We ran PET-MAD-S 1.6+D3(BJ) (machine-learned potential) on ordered MoS0.25Se1.75 [Pm] (-1.2% uniaxial strain along [100]) and found that its volume is 20 Å3/atom.
We ran RPBE on InAlBi2 [Amm2] and found that its polycrystalline shear wave velocity is 1.594 km/s and its Debye temperature derived from elastic moduli is 170.1 K.
We ran r2SCAN on ordered Al1.5Ga0.5O3 [Cm] (-4.5% biaxial strain in the (010) plane, other dimensions held) and found that its CBM effective mass is 0.39 mₑ.
When Mn2SSe [P3m1] is calculated with PBEsol (remark: not the ground state), the volume is 23 Å3/atom.
We ran PBE on ilmenite-type MnSnO3 (+1.5% biaxial strain in the (0001) plane) and found that its maximum local spin moment is 4.440 μ_B, its strain energy per atom is 4.625 meV per atom and its ⟨σ∥⟩ (tension positive) is 4.134 GPa.
When an isolated sheet of SnGeS2Se2 is calculated with HSE06 (remark: doubtful), the E_vac − E_CBM is 5.2 eV.
We ran PBEsol on a sheet of CuBi2S4 and found that its WF is 5.7 eV.
When CdZrO2Br2 [P4mm] is calculated with LDA, the calculated bandgap is 1.2 eV.
When Be5Fe2Al4 [C2/m] is calculated with PBE, the unit-cell parameter a is 7.535 Å, the lattice constant b is 4.372 Å, the c lattice constant is 7.810 Å, the mass density is 3.529 g/cm3, the average nearest-neighbor distance is 2.306 Å and the cell angle beta (conventional cell) is 104.5 degrees.
We ran LDA on In2Ga3AlP6 [Cm] (at 6 GPa) and found that its volume is 18 Å3/atom.
When InAuSb2 [P-4m2] is calculated with PBE, the density of states N(E) averaged over approximately EF ± 0.2 eV is 0.631 states/eV per atom and the Fermi velocity averaged over the Fermi surface is 5.517 10⁵ m/s.
When MgLaNi2S6 [Fm-3m] is calculated with r2SCAN, the density of states N(E) averaged over approximately EF ± 0.2 eV is 0.562 states/eV per atom.
We ran PBE on HfNbFe4 [F-43m] and found that its mass density is 10.04 g/cm3, its average nearest-neighbor distance is 2.574 Å, its unit-cell parameter a is 6.891 Å and its mean Hf-site bond distance (CN = 16) is 2.889 Å.
When HfZr3C2Ge2 [Cmm2] is calculated with r2SCAN, the calculated bandgap is 0.0 eV.
When BaSrHf2O6 [Fm-3m] (+3% biaxial strain in the (001) plane, other dimensions held) is calculated with PBEsol, the strain energy per atom is 30.38 meV per atom and the ⟨σ∥⟩ (tension positive) is 10.88 GPa.
We ran PET-MAD-S 1.6 (machine-learned potential) on VSi2 [Fddd] and found that its lowest optical phonon frequency at Γ (imaginary shown as negative) is 197.4 cm-1.